DFT results

TiNb$_{3}$MoNi (I4/mmm) by PET-OMat-S (machine-learned potential) (remark: doubtful: the cell and its end members may not have kept one structure) -> Ti$_{4}$MoNi–Nb$_{4}$MoNi mixing energy (P4/mmm endmembers as reference) -43.16 meV/atom
UIrSi$_{3}$(100) slab (I4mm), 4.1 Å film by PBEsol+SOC -> surface energy σ 1.61 J m-2